When SbS (space group P-3m1) is calculated with r2SCAN+D4, the E_form is -0.18 eV atom⁻¹.